Compound	Symmetry	Case	Method	Result	experiment
SrK2H2Br2	P4/mmm, #123	-	PBE+D3	hole effective mass (harmonic mean over directions) 1.162 m₀	-
SrPSe3	P2_1/c, #14	(001) in-plane biaxial strain of -1.5%	DFT (PBE)	maximum first-shell Sr–neighbour separation r_max 3.415 Å; (001) out-of-plane strain 1.546 %	-
Pb2ZrNbO6	P4/mmm	at 9 GPa	DFT (PBE)	total DOS at the Fermi energy 0.385 states/eV per atom	-
W2Sn2S3Se5	P3m1	-	PBE+D3(BJ)	E_f -0.32 eV per atom	-
Sn5C4Ge	Imm2, #44	-	DFT (PBEsol)	volume 17.9 Å^3/atom	-
Mn2P2S3Se3	R3, #146	(0001) in-plane biaxial strain of +1%	vdW-DF-cx	calculated energy band gap 0.94 eV	-
ZrWO5	I4mm	-	DFT (PBE)	volume 19.8 Å^3/atom	-
K2NaAlF6	Fm-3m	-2% biaxial strain in the (111) plane	PBE+D3(BJ)	effective mass of electrons 0.53 m₀	-
Ga7N2P3As2	Cm	-	DFT (PBEsol)	effective mass of electrons 0.07 m₀	-
YAg	Cmcm	-	r2SCAN meta-GGA	average DOS within approximately ±0.2 eV of the Fermi level 0.796 states/eV per atom; avg. Fermi velocity v_F 3.640 10⁵ m/s; temperature of fusion (T_fus) 1194 K	YAg (B2, Pm-3m): melting point 1433 K
LiInO2	R-3m	+1.5% uniaxial strain along [0001]	HSE06@PBE	calculated lowest direct bandgap 3.943 eV	-
TiGeSi2O8	P3m1, #156	10 GPa	DFT-LDA	hole effective mass (harmonic mean over directions) 1.721 m₀	-
InB2N3	Cmcm, #63	-	r²SCAN+rVV10	ρ 4.847 g cm⁻³; mean nearest-neighbor separation 1.545 Å; cell parameter a 2.713 Å; b 15.54 Å; cell parameter along the c axis 5.798 Å; average In-site bond length (3 nearest neighbors) 2.030 Å	-
gamma′-Co3Ta	-	-	DFT-LDA	average DOS within approximately ±0.2 eV of the Fermi level 0.981 states/eV per atom; avg. Fermi velocity v_F 2.667 10⁵ m/s	-
GaZn2CuS4	I-42m, #121	-1% [001] uniaxial strain	r2SCAN meta-GGA	effective mass of electrons 0.19 m₀	-
AlGa5P6	C222, #21	+2.4% biaxial strain in (001), no Poisson relaxation	DFT (PBEsol)	total (electronic + ionic) dielectric constant 12.9	-
VGaTe4	P2/m, #10	-1.5% [001] uniaxial strain	HSE06 hybrid DFT	calculated energy band gap 0.00 eV	-
CrZrHfN3	P3m1, #156	-	r2SCAN meta-GGA	volume 10.8 Å^3/atom	-
HfSe2	-	sheet	WC	E_f -1.36 eV per atom	-
Ga3Te2Se	-	isolated sheet	DFT (PBE)	cell parameter a 4.040 Å; b 23.47 Å; mean nearest-neighbor separation 2.544 Å; thickness d from the bottommost to the topmost atom 5.324 Å; shortest Se–X distance (X in the first shell) 2.485 Å; maximum first-shell Se–neighbour separation r_max 2.557 Å	-
FeAu	R-3m, #166	-	DFT (PBEsol)	E_f 0.27 eV per atom	-
NbHfN2	P-1, #2	-	r2SCAN meta-GGA	volume 11.2 Å^3/atom	-
GeSiN2O	P21	-	DFT (PBEsol)	shortest Si–X distance (X in the first shell) 1.635 Å; maximum first-shell Si–neighbour separation r_max 1.738 Å	-
BaSO3	P21/m	-	HSE06@PBE	calculated energy band gap 5.81 eV	-